DFT results

Compound & Case & Method & Remark & Result \\
\hline
the aqueous conversion of [Ni(C2H6O7P2)(H2O)4] (octahedral, triplet, ligand bound by 2 phosphoryl O, protonated at alcohol O and phosphoryl O ×2) to [Ni(C2H6O7P2)(H2O)3] (octahedral, triplet, ligand bound by 1 alcohol OH and 2 phosphoryl O, protonated at coordinated alcohol O and phosphoryl O ×2) & balanced by liquid water; ligand, in any protonation state: 1-hydroxyethane-1,1-diphosphonate & LC-ωPBE-D3(BJ)/SMD//B3LYP-D4 with no outer waters & not checked against measurements & ΔG°(25 °C) 4.6 kJ mol⁻¹ \\
the gas-phase dissociative electron attachment e⁻ + HfF(NH2) → Hf(NH2) + F⁻ & - & CCSD(T)//ωB97X-D3(BJ) & not checked against measurements; the spin-orbit correction may lower a closed shell slightly too much & thermochemical reaction threshold ΔE(0 K) 3.58 eV \\